| Formula | Symmetry | Case | Functional | Remark | ΔEf [eV] |
|---|---|---|---|---|---|
| Nb5C2 | P-1 | neutral Nb vacancy (site 2 of 3), 28-atom cell, C-rich | r2SCAN | - | 3.3 |
| Fe₂Co₂PtNi₃ | Pmm2, orthorhombic | neutral missing cobalt atom (next to 2 Co, 4 Fe, 4 Ni and 2 Pt), 32-atom cell, from the pure elements | r2SCAN | - | 1.7 |
| RuCu₃Al₈ | Pm-3m, cubic | neutral missing aluminum atom, 24-atom cell, from the pure elements | PBEsol | - | 2.3 |
| MgPt₂Ni | P4/mmm, tetragonal | neutral platinum antisite on the nickel site, 32-atom cell, from the pure elements | SevenNet-l3i5 (machine-learned potential) | - | 0.0 |
| PtPd₁₄Bi | Amm2, orthorhombic | neutral platinum antisite on the palladium site (site 2 of 7), 32-atom cell, from the pure elements | r2SCAN+SOC | doubtful: it includes the strain energy of another functional's geometry | -0.1 |
| Ir₃Co₅ | I4/mmm, tetragonal | neutral missing cobalt atom (next to 6 Co and 6 Ir), 32-atom cell, Ir-rich | SevenNet-l3i5 (machine-learned potential) | - | 1.1 |
| Hf3TaSe8 | P-3m1 | neutral Ta-on-Hf antisite (site 1 of 2), 36-atom cell, from the pure elements | LDA | doubtful: it includes the strain energy of another functional's geometry | 2.0 |
| Ga₃AlSb₄ | Amm2, orthorhombic | neutral missing antimony atom (next to 2 Al and 2 Ga), 32-atom cell, from the pure elements | MACE-MPA-0+D3(BJ) (machine-learned potential) | doubtful | 2.5 |